According to DFT (PBEsol), HfTiSi [I4/mmm] has a compression modulus of 145 GPa.